First-principles data

We ran r2SCAN+rVV10 on Ag4HfTe4 (space group #121) and found that its average Ag Bader charge is 0.09 e, its average Hf Bader charge is 1.72 e and its average Te Bader charge is -0.52 e.
When LaRhZn (space group #62) is calculated with r2SCAN, the average La Bader charge is 1.35 e, the average Rh Bader charge is -1.26 e and the average Zn Bader charge is -0.09 e.
When Ba4Fe3NiO12 (space group #166) is calculated with r2SCAN+U, the average Ba Bader charge is 1.62 e, the average Ni Bader charge is 1.49 e, the average Fe Bader charge is 1.93 e and the average O Bader charge is -1.14 e.
We ran r2SCAN on Ti4Cu3Zn2 (space group C2/m) and found that its average Ti Bader charge is 1.07 e, its average Cu Bader charge is -0.92 e and its average Zn Bader charge is -0.76 e.